Calculated properties

Q: What does LAK on r²SCAN geometries give for a Ga atom (bonded to 4 O; to 5 O without the defect; 2.23 Å from the defect) at an O vacancy (charge +2; the missing O was bonded to 2 Ga and 2 Zn; nearest metals Ga at 2.2 Å, Ga at 2.4 Å, Zn at 2.5 Å, Zn at 2.7 Å and Ga at 3.0 Å) in amorphous Ga-Zn oxide (Ga:Zn = 5:1) (remark: such values missed their lab check; a learned potential made the glass; includes a lasting rearrangement of the glass)?
A: The nuclear quadrupole coupling constant C_Q of ⁷¹Ga is 19.3 MHz.

Task: estimate the HSE06 on r²SCAN+rVV10 geometries result for a slab model of the antipolar orthorhombic Pbca Hf0.5Zr0.5O2 (100) surface (free-standing, 6 cation layers) (indexed with a = 10.0 Å, b = 5.2 Å, c = 5.1 Å, Hf and Zr on alternating planes, each surface with 2 NH in place of O per 27 Å²) (remark: this method missed its lab check; sensitive to the arrangement of H; the k-mesh can miss a band edge).
Answer: IP (bulk VBM, average of both sides) 6.98 eV

Task: estimate the r²SCAN on r²SCAN+rVV10 geometries result for one H2O molecule in SiO2 with an amorphous structure (in the ring of 11 Si and 11 O forming one cell's limiting constriction, whose centre lies 2.18 Å from the nearest atom of the undistorted network, shortest contact 1.71 Å for H···O) (remark: the same calculation in r2SCAN+rVV10 missed its lab check on average over such films; a learned potential made the glass; a lower path may be missing; the top is approximate, as no saddle converged).
Answer: permeation barrier (highest point on the lowest-barrier path through the glass, relative to the free gas) 0.35 eV and diffusion barrier (highest point on the lowest-barrier path through the glass, relative to the lowest-energy site) 0.75 eV

Task: estimate the r²SCAN+rVV10//rev-vdW-DF2 result for CCCC adsorbed on Si-terminated TaSi2(10-12) (remark: the same calculation in rev-vdW-DF2 missed its lab check).
Answer: formation energy w.r.t. CH4(g) + H2(g) 6.28 eV